We ran DFT-PBEsol on the (111) surface of Pt (Fm-3m) (15.9 Å film) and found that its average nearest-neighbor distance is 2.762 Å, its separation of the film's two opposite outermost atomic planes is 13.55 Å and its minimum interatomic distance is 2.759 Å.